First-principles data

Within r²SCAN, HgCu2SiS4 (#31) is found to have a Frohlich binding (hole) of 24 meV and a Frohlich binding (electron) of 12 meV.

Within r²SCAN, MgH2Se2O6 (#14) is found to have a Frohlich binding (hole) of 501 meV and a Frohlich binding (electron) of 243 meV.

Within r²SCAN, ordered AgGa0.5Al0.5Se2 (#82) is found to have a Frohlich binding (hole) of 19 meV and a Frohlich binding (electron) of 9 meV.

InGe2TaO8 (#119) was studied in r²SCAN, where its Frohlich binding (hole) equals 316 meV and its Frohlich binding (electron) equals 99 meV.